DFT results

DFT-r2SCAN gives Ir_Ru in hexagonal Mg₇Y₃Ru in P6₃/mmc, #194 (1 out of 4) a density of states within about 0.4 eV of the Fermi level of 0.609 states/eV per atom.